Formula; Space group; Case; Method; E_f [eV/atom]
Nd3P2Te; P-3m1; -; r²SCAN; -1.8
Pt3Te2; R32; -; r2SCAN+rVV10; -0.2
Mo2Cr21C6; Fm-3m; NSP calculation; r²SCAN; 0.1
SiPN3; Cc; -; r2SCAN+rVV10; -0.9